DFT results

Y-substituted polar orthorhombic Hf0.5Zr0.5O2 with Y on 12.5% of cation sites and 3.12% of the O sites vacant to compensate it, (001) layer under equibiaxial strain of 0%, one Hf14Zr14Y4O62 special quasi-random cell, domain-wall-free switching through Pbcm with oxygen displaced across the cation layers by r2SCAN+rVV10 → mean travel of the anions relative to the cations 0.773 Å, effective charge of an anion over its travel -2.01 e
polar orthorhombic (Pca21) Hf0.5Zr0.5O2 with La on 12.5% of the cation sites and compensating vacancies on 3.12% of the O sites, (001) film at 0% biaxial strain, one quasi-random Hf14Zr14La4O62 cell, uniform polarization reversal with oxygen crossing the cation planes, through Pbcm by r2SCAN+rVV10 (remark: includes an atom's hop to another site) → mean travel of the anions relative to the cations 0.824 Å, effective charge of an anion over its travel -2.00 e
Y-substituted polar orthorhombic HfO2 with Y on 6.25% of cation sites and 1.56% of the O sites vacant to compensate it, (001) film, -1% biaxial strain, Hf30Y2O63 SQS cell, homogeneous polarization switching with polar and spacer layers interchanged by r2SCAN+rVV10 → mean travel of the anions relative to the cations 0.553 Å, effective charge of an anion over its travel -1.98 e